First-principles data

crystal  case  functional  remark  gallium-71 quadrupolar coupling C_Q [MHz]  quadrupolar asymmetry
a-InGaZnO₄ at a low density of 5.53 g/cm³  Ga atom (bonded to 4 O; 2.91 Å from the defect) at an O vacancy holding one H (charge -1; as H on metal; the missing O was bonded to 2 In and 1 Ga; nearest metals Ga at 2.0 Å, In at 2.6 Å, In at 2.9 Å, Ga at 2.9 Å and Zn at 3.3 Å)  DFT-r2SCAN  such values missed their lab check; a learned potential made the glass; metals trap two of the electrons, and in HSE06 such forms are almost never as stable as charge +1  13.2  0.76